First-principles data

Al2In2SnO8 (#12) was studied in SevenNet-l3i5 (machine-learned potential), where its ΔHf equals -2.1 eV per atom.
VRh2Ga (P4/mmm) was studied in DFT-PBEsol, where its mean density of states in a window of roughly ±0.2 eV centred on EF equals 0.649 states/eV per atom, its Fermi-surface average of vF equals 4.568 10⁵ m/s, its polycrystalline shear modulus in the Voigt-Reuss-Hill approximation equals 107.7 GPa, its Young's modulus (Voigt–Reuss–Hill average) equals 280.3 GPa, its stiffness matrix element C11 equals 415.6 GPa and its stiffness matrix element C12 equals 110.7 GPa.
Within hybrid DFT (HSE06), PtAuAgZn (P4mm) is found to have a ΔHf of -0.3 eV per atom.
Cu6TeSe6 (#166) was studied in hybrid DFT (HSE06), where its mean density of states in a window of roughly ±0.4 eV centred on EF equals 0.314 states/eV per atom.
Within MACE-MPA-0 (machine-learned potential), La2PdZnAs2O2 (#115) (ε_biax = +2.4% in the (110) plane) (remark: without LO-TO splitting) is found to have a highest-frequency Γ mode without LO–TO splitting of 414 1/cm.
Within r²SCAN+rVV10, MnCoPtAl (#216) is found to have a net spin moment of 1.3 Bohr magnetons per atom.
Within MACE-MPA-0 (machine-learned potential), Sc2CuAg (P4/mmm) is found to have a lowest optical-branch frequency at the BZ center (negative for an imaginary mode) of 93.51 1/cm.
MgSc2InN (#123) was studied in MACE-MPA-0 (machine-learned potential), where its ΔHf equals -0.9 eV per atom.
Y2In2Se5S (#8) (ε_[001] = -3%, uniaxial) was studied in PET-OMat-S+D3(BJ) (machine-learned potential) (remark: without LO-TO splitting), where its highest-frequency Γ mode without LO–TO splitting equals 284 1/cm.
ordered Al2Se1.5S1.5 (#8) was studied in r²SCAN+D3(BJ), where its cell volume per atom equals 21 Å^3/atom.
Within DFT (r2SCAN), K2AgSb (#63) (ε_[100] = -2.25%, uniaxial) is found to have a maximum first-shell Sb–neighbour separation r_max of 2.705 Å and a ⟨ε⊥⟩ of 0.308 %.
Within DFT (r2SCAN), Ca2ThS4 (#65) (ε_[001] = -3%, uniaxial) is found to have a maximum first-shell Th–neighbour separation r_max of 2.789 Å and a ⟨ε⊥⟩ of 0.820 %.
Within optPBE-vdW, Cd4S2SeTe (C2/m) is found to have a mean density of states in a window of roughly ±0.2 eV centred on EF of 0.185 states/eV per atom.
Cs2InGaSe4 (#5) was studied in DFT-PBEsol, where its ΔHf equals -0.9 eV per atom.
Within r²SCAN+D3(BJ), ordered GaBr0.25Cl0.75 (#8) (remark: doubtful: it relaxed to a cell whose proportions differ from the given one's by over 8%) is found to have a hole effective mass (harmonic mean over directions) of 0.213 m_e, a polycrystalline shear modulus in the Voigt-Reuss-Hill approximation of 13.36 GPa, a Young's modulus (Voigt–Reuss–Hill average) of 32.31 GPa, a highest Gamma-point phonon wavenumber of the calculated cell of 331.1 1/cm and a VRH Poisson's ratio of 0.209.
Within DFT (r2SCAN), Zr2NbMoC3 (#160) (constrained to the Ta2NbMoC3 lattice) is found to have a mean density of states in a window of roughly ±0.2 eV centred on EF of 0.404 states/eV per atom.